Calculated properties

At the r²SCAN level, Ge at the Σ11 (113)[1-10] symmetric tilt grain boundary in fcc Cu (one solute atom per 0.85 nm²) (remark: not checked against measurements) shows a free-surface segregation energy from a substitutional site in bulk Cu (negative if bound) (solute at its most stable site on either fracture surface) of -0.95 eV.